First-principles data

monoclinic InGeTe3 (space group P2_1/m)
functional: hybrid DFT (HSE06)
DOS near EF (about ±0.2 eV): 0.232 states/eV per atom